Computed values

compound; space group; system; functional; remark; substitution energy [eV]
tetragonal Pt3Co; No. 139; iron on the cobalt site (FeCo), 1 in 8; vdW-DF2; doubtful: it includes the strain energy of another functional's geometry; -0.42
B2 ruthenium aluminide; No. 221; manganese on the aluminum site (MnAl), 1 in 16; DFT (PBEsol); -; 1.11
Ba2LaCu3O7; P4mm; Br substituting for O (site 3 of 4), 1 in 28; SevenNet-l3i5 (machine-learned potential); -; 2.53
hexagonal Sc2PBi; No. 194; arsenic on the bismuth site (AsBi), 1 in 8; HSE06 hybrid DFT; -; -1.25
monoclinic InAgAu2Y3Mg2; No. 8; palladium on the gold site (PdAu), 1 in 6; r2SCAN meta-GGA; -; 0.18
monoclinic PbTiSr2O6; No. 14; fluorine on the oxygen site (FO) (site 2 of 3), 1 in 24; SevenNet-0 (machine-learned potential); -; -1.76
tetragonal Al2ZnW; No. 139; germanium on the aluminum site (GeAl), 1 in 18; DFT-LDA; doubtful: it includes the strain energy of another functional's geometry; 0.65
orthorhombic ZnCd2O3; No. 44; antimony on the cadmium site (SbCd), 1 in 10; r2SCAN+SOC; -; 0.90
tetragonal PdIrLaAs2; No. 129; strontium on the lanthanum site (SrLa), 1 in 8; DFT (PBEsol); -; 1.11
trigonal Sn2Ge2S3Se5; No. 156; bismuth on the tin site (BiSn) (next to 6 Se), 1 in 6; rVV10; doubtful: it relaxed to a cell whose proportions differ from the given one's by over 8%; 0.82
cubic IrRuTaSc; No. 216; molybdenum on the tantalum site (MoTa), 1 in 8; HSE06 hybrid DFT; -; 1.45
AgInSeTe; R3m; S substituting for Te, 1 in 7; r2SCAN meta-GGA; -; -0.55